Simulation summary

formula  symmetry  case  functional  remark  result
y-yttrium pyrosilicate  -  point defect V_O⁰, site 2e at 0.99 0.25 0.34, O-rich  r2SCAN  -  unrelaxed formation energy 6.75 eV; change of net moment 0.0 μB
Sr5SeS4  C2/m  (31-2) surface, ending in Sr5SeS4 over Sr5SeS4, from the bulk band edges  HSE06  -  ionization potential 5.10 eV
hexagonal InGaO₃  -  point defect Hᵢ  DD-RSH-CAM  -  transition level above valence band (+1/0) 4.46 eV; transition level below conduction band (+1/0) 0.02 eV
two-layer pseudowollastonite (CaSiO3)  C2/c  Ca vacancy, site 4c at 0.25 0.25 0  r²SCAN with HSE06 band edges  further charges may be stable  unpaired electrons (charge -1) 1; unpaired electrons (charge -2) 0.00
Ca₂Sb₂O₂Se₃(110) surface  C2/m, no. 12  outermost layer Se, subsurface SbO, from the bulk band edges  r2SCAN  -  electron affinity 3.81 eV
dihafnium sulfide(101̄0) surface  P3̄m1, no. 164  outermost layer a half layer of S, subsurface Hf  r2SCAN  -  outer atoms move out from slab middle (S) 0.13 Å
wurtzite indium(III) antimonide  -  point defect C_Sb, in the growth that favours it most  r²SCAN+rVV10 with HSE06 band edges  -  formation energy with Fermi level at valence band top (charge 0) 2.97 eV; formation energy with Fermi level at valence band top (charge -1) 3.00 eV
CdBeO₂(101) surface  I4̄2d, no. 122  outermost layer a half layer of O, subsurface Cd, from the bulk band edges  r2SCAN  -  ionization potential 5.64 eV
lithium borohydride monoammoniate  Pnma, no. 62  point defect V_H, site 4c at 0.26 0.25 0.95  DD-RSH-CAM  -  transition level above valence band (+1/0) 6.57 eV; transition level below conduction band (+1/0) 3.58 eV; transition level above valence band (0/-1) 7.63 eV; transition level below conduction band (0/-1) 2.52 eV
CdBeTe₂  I4̄2d, no. 122  point defect Li_Be  r²SCAN+rVV10 with HSE06 band edges  -  unpaired electrons (charge 0) 1; unpaired electrons (charge -1) 0.00
AsP  P2/m, no. 10  -  r²SCAN+rVV10  -  exfoliation energy 23.5 meV/Å²; exfoliation energy 92 meV/atom; exfoliation energy from a better stacking 26.3 meV/Å²; layer ionisation energy 5.08 eV; layer electron affinity 4.00 eV
Ca₃ZrSi₂O₉  P2₁/c, no. 14  point defect N_O, site 4e at 0.38 0.61 0.73, in the growth that favours it most  r²SCAN with HSE06 band edges  -  formation energy with Fermi level at valence band top (charge +1) 1.05 eV; formation energy with Fermi level at valence band top (charge 0) 2.19 eV; formation energy with Fermi level at valence band top (charge -1) 4.40 eV